First-principles data

[DFT (PBEsol)] Co2P (#62), (001)-oriented surface, 13.1 Å thick: mean nearest-neighbor separation = 2.166 angstrom, distance between the top and bottom atomic planes of the slab = 11.56 angstrom, minimum atomic pair distance r_min = 2.120 angstrom
[DFT (PBE)] LiZrTa (#194), (10-10)-oriented surface, 4.1 Å thick: mean nearest-neighbor separation = 2.830 angstrom, distance between the top and bottom atomic planes of the slab = 4.116 angstrom, minimum atomic pair distance r_min = 2.780 angstrom